Calculated properties

protonolysis reaction Ta(NH₂)F₄(g) + NH₃(g) → Ta(NH₂)₂F₃(g) + HF(g) by ωB97X-D3(BJ) => newly formed Ta–N bond distance in product 1 1.97 Å, Mayer bond order (MBO) of the newly formed Ta–N bond in the first product 1.19, partial atomic charge (Hirshfeld) on Ta in product 1 0.88 e, length of the newly formed H–F bond in the second product 0.93 Å, MBO(H–F) for the new bond in the second product 0.97